Ca2Nb2O7 (space group C2/m), (110) surface, 10.9 Å film by sX-LDA → ionization energy 8.0 eV